First-principles data

The etch step (*O)3Si(OH) + H2O(g) → (*O)2Si(OH)2 + *OH (H2O breaking the Si-O back bond) on low-cristobalite SiO₂(101) with 4.9 NH₂ per square nanometre (simulation cell of 1.63 nm²) was studied in transition-state theory on rev-vdW-DF2//r2SCAN+rVV10 (remark: r2SCAN+rVV10 missed its lab check on barriers; a higher saddle may lie on the way; the surface is metastable, as it has a lower form), where its log10 of the rate of crossing the barrier in s⁻¹ (from the gas at 1 Torr, per free site, 25 °C) equals -16.4, its log10 of the rate of crossing the barrier in s⁻¹ (from the gas at 1 Torr, per free site, 250 °C) equals -8.6, its log10 of the rate of crossing the barrier in s⁻¹ (from the gas at 1 Torr, per free site, 600 °C) equals -4.3, its log10 of the rate constant of crossing the barrier in s⁻¹ (from the adsorbed state, 25 °C) equals -12.9, its log10 of the rate constant of crossing the barrier in s⁻¹ (from the adsorbed state, 250 °C) equals -1.9 and its log10 of the rate constant of crossing the barrier in s⁻¹ (from the adsorbed state, 600 °C) equals 4.0.
The etch step (*Si)2SiI2 + HI(g) → (*Si)SiI3 + *SiH (HI breaking the Si-Si back bond; once the site has reacted with 1 HI) on hydrogen-passivated Si(100)-2×1 surface with one hydrogen atom on each dimer atom (simulation cell of 1.18 nm²) was studied in transition-state theory on r2SCAN+rVV10 (remark: this method missed its lab check on barriers), where its log10 of the rate of crossing the barrier in s⁻¹ (from the gas at 1 Torr, per free site, 25 °C) equals -15.5, its log10 of the rate of crossing the barrier in s⁻¹ (from the gas at 1 Torr, per free site, 250 °C) equals -7.6, its log10 of the rate of crossing the barrier in s⁻¹ (from the gas at 1 Torr, per free site, 600 °C) equals -3.3, its log10 of the rate constant of crossing the barrier in s⁻¹ (from the adsorbed state, 25 °C) equals -8.7 and its log10 of the rate constant of crossing the barrier in s⁻¹ (from the adsorbed state, 250 °C) equals 0.2.
The etch step (*Ge)(*GeH)2GeF + HF(g) → (*GeH)2GeF2 + *GeH (HF breaking the Ge-Ge back bond) on Ge(110), with one H on each top Ge atom (1.36 nm² cell) was studied in transition-state theory on HSE06-D3(BJ)//r2SCAN+rVV10 with a ωB97M-V cluster correction (remark: r2SCAN+rVV10 missed its lab check on barriers), where its log10 of the rate of crossing the barrier in s⁻¹ (from the gas at 1 Torr, per free site, 25 °C) equals -23.0, its log10 of the rate of crossing the barrier in s⁻¹ (from the gas at 1 Torr, per free site, 250 °C) equals -11.7, its log10 of the rate of crossing the barrier in s⁻¹ (from the gas at 1 Torr, per free site, 600 °C) equals -5.7, its log10 of the rate constant of crossing the barrier in s⁻¹ (from the adsorbed state, 25 °C) equals -19.1, its log10 of the rate constant of crossing the barrier in s⁻¹ (from the adsorbed state, 250 °C) equals -5.5 and its log10 of the rate constant of crossing the barrier in s⁻¹ (from the adsorbed state, 600 °C) equals 1.8.
Within transition-state theory on HSE06-D3(BJ)//r2SCAN+rVV10 with a ωB97M-V cluster correction, the etch step (*GeH)(*Si)2Si(OH) + HF(g) → (*GeH)(*Si)2SiF + H2O(g) (HF replacing OH) on Si₀.₅Ge₀.₅(100) fully covered by OH–Si–Ge–H dimers, with the adsorbates on alternating sides of the row (scission of the 1.66 Å bond at the Si center initially coordinated by one O (1.66 Å), two Si (2.35, 2.36 Å) and one Ge (2.47 Å), 1.22 nm² cell) (remark: r2SCAN+rVV10 missed its lab check on barriers; one random arrangement of the alloy) is found to have a log10 of the rate of crossing the barrier in s⁻¹ (from the gas at 1 Torr, per free site, 25 °C) of -7.5, a log10 of the rate of crossing the barrier in s⁻¹ (from the gas at 1 Torr, per free site, 250 °C) of -3.3, a log10 of the rate of crossing the barrier in s⁻¹ (from the gas at 1 Torr, per free site, 600 °C) of -1.1, a log10 of the rate constant of crossing the barrier in s⁻¹ (from the adsorbed state, 25 °C) of -7.4, a log10 of the rate constant of crossing the barrier in s⁻¹ (from the adsorbed state, 250 °C) of 0.9 and a log10 of the rate constant of crossing the barrier in s⁻¹ (from the adsorbed state, 600 °C) of 5.3.